Calculated properties

Li<sub>2</sub>HgO<sub>2</sub> (I4/mmm, tetragonal); r2SCAN+rVV10; calculated E<sub>P</sub> at the smallest direct gap 0.00 eV
CaCo<sub>2</sub>Si<sub>2</sub> (I4/mmm, tetragonal); DFT (PBEsol); electrical resistivity due to phonon scattering at 300 K along the least resistive direction 8.68 μΩ-cm; electrical resistivity anisotropy ratio (max/min) 1.63; phonon contribution to the electrical resistivity at 77 K (Ziman formula) 1.11 μΩ-cm; phonon-limited TCR at 300 K 0.40 % per K; Drude scattering time τ at 300 K 25.0 fs; PBEsol plasma energy 4.09 eV